crystal  case  theory  remark  log10(net TOF / s⁻¹) at 150 °C, without competing reactions  log10(net TOF / s⁻¹) at 250 °C, without competing reactions  log10(net TOF / s⁻¹) at 350 °C, without competing reactions
amorphous SiO2 with 4.1 OH per nm²  reaction Ru(tmm)(CO)3 → Ru(tmm)(CO)2* + CO (Ru(tmm)(CO)3 = tricarbonyl(trimethylenemethane)ruthenium) at a full inhibitor layer of pivalic acid (bound by tBuCOOH + OH* → C5H9O2* + H2O; 2.8 per nm²), 1.45 nm² cell, gas at 10 Pa  transition-state theory on r2SCAN+rVV10  not checked against measurements; one patch of a glass that a learned potential made; the slab has a lower form; with estimated vibrations  -25.7  -21.1  -18.0
amorphous Si₃N₄ surface with 4.3 NH₂ nm⁻² and 4.3 NH nm⁻²  reaction N-H* + Ru(EtCp)2 → N-Ru(EtCp)* + EtCpH (Ru(EtCp)2 = bis(ethylcyclopentadienyl)ruthenium) at a full inhibitor layer of hexafluoroacetylacetone (enol) (bound by Hhfac + NH2* → C5HO2F6* + NH3; 1.7 per nm²), 10 Pa gas pressure, 1.16 nm² cell  transition-state theory on r2SCAN+rVV10  not checked against measurements; its edge-sharing tetrahedra may be unusually reactive; one patch of a glass that a learned potential made; the slab has a lower form; with estimated vibrations  -35.9  -28.3  -23.2
bare Ru(0001)  reaction HfCp2Cl2 → Hf(C5H5)2Cl* + Cl* (HfCp2Cl2 = dichlorobis(cyclopentadienyl)hafnium) at a full inhibitor layer of acetylacetone (enol) (bound by Hacac → C5H7O2* + ½ H2; 2.5 per nm²), 1.57 nm² cell, gas at 10 Pa  transition-state theory on optB88-vdW//r2SCAN+rVV10  not checked against measurements; from a constrained structure, not a true saddle; other bonds change too; the inhibitors move aside, over an unknown barrier; the product can fall back, so it assumes a further step that takes 1 s; the top may be a constrained point on the way into the layer; with estimated vibrations  -4.0  -6.0  -7.3